Calculated properties

We ran PBEsol on MgZnGaPN4 [#7] and found that its bulk modulus is 178 GPa. When a neutral Zn-site vacancy (V_{Zn}) in Sc2Zn2O5 [#164] (supercell size: 36 atoms) is calculated with r²SCAN+D3(BJ), the total spin magnetic moment of the cell is 2 Bohr magnetons and the largest atomic spin magnetic moment is 0.260 Bohr magnetons. We ran r²SCAN on Te substituting for S (next to 1 Ag, 2 Cr and 1 Ti) in AgCrTiS4 [I212121] (1 in 16) and found that its calculated energy of the lowest unoccupied state relative to the highest occupied state is 0.167 eV. We ran PBEsol on Bi3SbTe2 [#15] and found that its lattice parameter a is 8.122 angstrom, its b is 13.91 angstrom, its c lattice constant is 7.278 angstrom, its volumetric mass density is 8.698 g/cc, its mean nearest-neighbour distance is 3.145 angstrom and its conventional unit-cell parameter β is 111.2 deg. When a (110)-oriented Co4PdAl5 surface [#123] (slab thickness = 7.9 Å) is calculated with HISS, the WF is 4.73 eV. We ran PBEsol on a substitutional As impurity at the Co site (As_{Co}) in L21 Co2MnGa (1 of 16 replaced) (remark: doubtful) and found that its electronic DOS in a window of about ±0.4 eV centered on the Fermi energy is 0.632 states/eV per atom. We ran WC on TiVAl2 [P4/mmm] and found that its calculated band-gap energy is 0.00 eV. When LaRhPtAl2 [#129] is calculated with r²SCAN, the lattice parameter a is 4.362 angstrom and the c lattice constant is 10.03 angstrom.